Simulation summary

tetragonal PtAlO₄ (No. 109), neutral Pt vacancy defect, 24-atom cell, from the pure elements; LDA (remark: doubtful: it includes the strain energy of another functional's geometry); formation energy E_f: 8.52 eV
Au12Ag3Zn (P4/mmm), neutral Ag vacancy (site 1 of 2), 32-atom cell, from the pure elements; PBEsol; formation energy E_f: 0.74 eV
Li2CrF6 (P42/mnm), neutral F vacancy (site 1 of 2), 36-atom cell, from the pure elements; r2SCAN (remark: doubtful: it includes the strain energy of another functional's geometry); formation energy E_f: 2.67 eV
monoclinic Mg₃CdSn₂O₈ (No. 12), neutral O vacancy defect (next to 1 Cd, 1 Mg and 2 Sn), 28-atom cell, from the pure elements; LDA (remark: doubtful: it includes the strain energy of another functional's geometry); formation energy E_f: 4.74 eV
InGa4NAs4 (R3m), neutral As vacancy (site 4 of 4), 40-atom cell, from the pure elements; PBEsol; formation energy E_f: 2.77 eV
trigonal ZrSn₄Se₁₀ (No. 164), neutral Sn vacancy defect (site 2 of 2), 45-atom cell, from the pure elements; HSE06+D3(BJ) (remark: doubtful: it includes the strain energy of another functional's geometry); formation energy E_f: 5.59 eV
trigonal Ta₂W₃MoN₆ (No. 156), neutral antisite Ta on the Mo sublattice, 48-atom cell, from the pure elements; HSE06 (remark: doubtful: it includes the strain energy of another functional's geometry); formation energy E_f: -1.76 eV
monoclinic Ta₇NbC₈ (No. 10), neutral Ta vacancy defect (site 3 of 5), 32-atom cell, from the pure elements; r²SCAN+SOC; formation energy E_f: 4.20 eV
tetragonal Sr₂Rh₄Sn₃Bi (No. 115), neutral Sn vacancy defect (4-fold site), 30-atom cell, from the pure elements; HSE06 (remark: doubtful: it includes the strain energy of another functional's geometry); formation energy E_f: 1.86 eV
monoclinic CsNaHgS₂ (No. 12), neutral interstitial Na, 30-atom cell, from the pure elements; vdW-DF3-opt2; formation energy E_f: 0.60 eV
HfPdAu2 (Pmmn), neutral Hf-on-Au antisite, 32-atom cell, from the pure elements; PBEsol; formation energy E_f: 0.84 eV
monoclinic CsCuAs (No. 12), neutral antisite Cu on the As sublattice, 36-atom cell, from the pure elements; PET-MAD-S 1.6 (machine-learned potential); formation energy E_f: 1.94 eV
CaPd7 (Fm-3m), neutral Pd vacancy (next to 12 Pd), 32-atom cell, Pd-rich; BEEF-vdW; formation energy E_f: 1.86 eV
Zr6RhSb2 (P31m), neutral Sb vacancy, 27-atom cell, from the pure elements; PBEsol; formation energy E_f: 4.46 eV
monoclinic CuCdAlS₃ (No. 8), neutral Cd vacancy defect, 36-atom cell, from the pure elements; optPBE-vdW (remark: doubtful: it includes the strain energy of another functional's geometry); formation energy E_f: 1.46 eV
rhombohedral Pd₂AuBi₄ (No. 166), neutral antisite Pd on the Au sublattice, 28-atom cell, from the pure elements; optPBE-vdW (remark: doubtful: it includes the strain energy of another functional's geometry); formation energy E_f: -0.35 eV
NaCrSe2 (P-3m1), neutral Se interstitial, 36-atom cell, from the pure elements; LDA (remark: doubtful: it includes the strain energy of another functional's geometry); formation energy E_f: 1.16 eV
rhombohedral RuAgBi₂O₆ (No. 146), neutral O vacancy defect (site 1 of 2), 30-atom cell, from the pure elements; SevenNet-0 (machine-learned potential); formation energy E_f: 2.31 eV
triclinic ZnAl₂Se₃Te (No. 1), neutral antisite Zn on the Se sublattice (site 3 of 3), 35-atom cell, from the pure elements; HSE06; formation energy E_f: 3.79 eV
rhombohedral SrTl₂SnCl₆ (No. 146), neutral antisite Sr on the Tl sublattice (site 2 of 2), 30-atom cell, from the pure elements; LDA (remark: doubtful: it includes the strain energy of another functional's geometry); formation energy E_f: -2.79 eV
Cd2Zn3Se5 (R3m), neutral Se vacancy (site 4 of 5), 40-atom cell, from the pure elements; LDA (remark: doubtful: it includes the strain energy of another functional's geometry); formation energy E_f: 3.10 eV
Hf2ZrTaS8 (P2/m), neutral S vacancy (site 3 of 4), 24-atom cell, from the pure elements; r²SCAN+D3(BJ); formation energy E_f: 4.55 eV
tetragonal NbWO₄ (No. 109), neutral antisite W on the Nb sublattice, 36-atom cell, from the pure elements; HSE06 (remark: doubtful: it includes the strain energy of another functional's geometry); formation energy E_f: 2.34 eV
monoclinic Sr₆SeTe₅ (No. 12), neutral Sr vacancy defect (site 1 of 2), 36-atom cell, from the pure elements; r2SCAN; formation energy E_f: 6.51 eV
orthorhombic BaPbHf₂O₆ (No. 38), neutral interstitial Ba, 30-atom cell, from the pure elements; r2SCAN (remark: doubtful: two programs disagree under PBEsol); formation energy E_f: 2.24 eV
tetragonal SrMgGaGe₂ (No. 119), neutral Mg vacancy defect, 25-atom cell, from the pure elements; PBEsol; formation energy E_f: 1.06 eV
tetragonal HgZn₄S₅ (No. 82), neutral S vacancy defect (next to 1 Hg and 3 Zn), 30-atom cell, from the pure elements; r²SCAN+D4; formation energy E_f: 2.56 eV
tetragonal Mg₂Si (No. 129), neutral antisite Mg on the Si sublattice, 24-atom cell, Mg-rich; MACE-MPA-0 (machine-learned potential); formation energy E_f: 1.13 eV
trigonal Ni₃Au₃InSn₅ (No. 156), neutral Au vacancy defect (site 2 of 3), 36-atom cell, from the pure elements; r2SCAN; formation energy E_f: 1.31 eV
trigonal CaPdIn (No. 157), neutral Pd vacancy defect (next to 3 Ca and 6 In), 27-atom cell, from the pure elements; MACE-MPA-0 (machine-learned potential); formation energy E_f: 1.63 eV
BiSeBr, neutral Bi vacancy defect in a sheet, 36-atom cell, from the pure elements; PET-OMat-S (machine-learned potential); formation energy E_f: 4.01 eV
tetragonal La₂Ag₃Zn₄In (No. 115), neutral antisite La on the Zn sublattice (site 1 of 3), 30-atom cell, from the pure elements; r²SCAN+D4+SOC (remark: doubtful: it includes the strain energy of another functional's geometry); formation energy E_f: 0.85 eV